{"formula": "KLi₂Bi", "sg": "#59", "xc": "HSE06", "magnetic moment per atom [μ_B/atom]": 0.00}